Crystal & Symmetry & Theory & Mean Bader basin volume (Zn) [Å³] & Mean Bader basin volume (Pt) [Å³] & Mean Bader basin volume (O) [Å³] \\
\hline
ZnPtO$_3$ & R$\bar{3}$ & r2SCAN & 9.3 & 12.4 & 10.8 \\